We ran EAM (force field) on orthorhombic Co3Fe6Ni3Pt2 (space group Amm2, orthorhombic) and found that its volume is 11.5 Å³ per atom.
When monoclinic CdSSn5Te5 (space group Cm, monoclinic) is calculated with SevenNet-l3i5 (machine-learned potential), the volume is 31.3 Å³ per atom.
When cubic InPdPtSc (space group F-43m, cubic) is calculated with r²SCAN, the volume is 17.4 Å³ per atom.
We ran PET-MAD-S 1.6+D3(BJ) (machine-learned potential) on LiVOsPb (space group F-43m) and found that its volume is 15.3 Å³ per atom.
We ran HSE on Hf3Zr3GaBi2 (space group P-62m) and found that its volume is 22.3 Å³ per atom.
We ran SOGGA on tetragonal OS5W2 (space group I4/mmm, tetragonal) and found that its volume is 22.5 Å³ per atom.
We ran HSE on rhombohedral AlGaO3 (space group R3c, rhombohedral) and found that its volume is 9.0 Å³ per atom.
When monoclinic Al6As2PSb3 (space group Cm, monoclinic) is calculated with GGA-PBEsol, the volume is 25.5 Å³ per atom.